Computed values

Crystal, Space group, Case, Method, Density of states within about 0.2 eV of the Fermi level [states/eV per atom]
TiIr2(010), "Cmmm, #65", 11.8 Å thin film, TM, 0.757